DFT results

According to SevenNet-0 (machine-learned potential), AlGaIn2O6 (#146) has a lowest optical phonon at the zone centre (negative if imaginary) of 131.1 cm⁻¹.

According to PBEsol, Sn4Ir3Pt (#146) has a density of states at the Fermi level of 0.457 states/eV per atom.